* Sr3Cr2O6 (I4/mmm): r2SCAN+U shear modulus 70 GPa, Young's modulus 177 GPa
* potassium cyanide (C2/m): r²SCAN shear modulus 4 GPa, Young's modulus 10 GPa
* B6As (R-3m): r2SCAN+rVV10 shear modulus 184 GPa, Young's modulus 419 GPa
* MnAs (P63/mmc): r²SCAN shear modulus 42 GPa, Young's modulus 107 GPa
* Fe2P-type Pd2Ge: PBEsol shear modulus 44 GPa, Young's modulus 121 GPa
* Ga4Ba2Ge13 (Fd-3m), spin-paired calculation: r²SCAN shear modulus 47.6 GPa, Young's modulus 113 GPa
* NiNbSi (P-62m): r²SCAN shear modulus 120 GPa, Young's modulus 303 GPa
* Mo2Fe4O9 (P-1): r2SCAN+U shear modulus 79 GPa, Young's modulus 209 GPa
* Sn2Rb2O3 (R-3m): r²SCAN shear modulus 23 GPa, Young's modulus 54 GPa
* NiMnSi2 (P21): r²SCAN shear modulus 110 GPa, Young's modulus 276 GPa
* Al2MgGeO6 (R-3): r²SCAN shear modulus 139 GPa, Young's modulus 348 GPa
* Pt5Fe3 (Ibam): r²SCAN shear modulus 75 GPa, Young's modulus 203 GPa
* LaLuMn4Ge4 (P4/mmm): r²SCAN shear modulus 50 GPa, Young's modulus 125 GPa
* Mo2ZnMgN4 (P-3m1): r²SCAN shear modulus 149 GPa, Young's modulus 378 GPa
* MnGeTe3 (C2/m): r²SCAN shear modulus 9 GPa, Young's modulus 25 GPa
* AlZnCo2 (Fm-3m): PBEsol shear modulus 107 GPa, Young's modulus 270 GPa
* AsS2 (P21): r2SCAN+rVV10 shear modulus 12 GPa, Young's modulus 30 GPa
* Ti2BaAs2 (I4/mmm): r²SCAN shear modulus 33 GPa, Young's modulus 84 GPa
* Os4CuYCa2O14 (C2): r2SCAN+U shear modulus 93 GPa, Young's modulus 240 GPa
* MAX-phase GaCr2N: r²SCAN shear modulus 111 GPa, Young's modulus 268 GPa
* SrHgHf2O6 (Cmcm): r²SCAN shear modulus 95 GPa, Young's modulus 243 GPa
* CrPt (C2/m): r²SCAN shear modulus 83 GPa, Young's modulus 216 GPa
* FeNbB (P-62m): r²SCAN shear modulus 169 GPa, Young's modulus 410 GPa
* BeWB (I41md): r²SCAN shear modulus 204.9 GPa, Young's modulus 496 GPa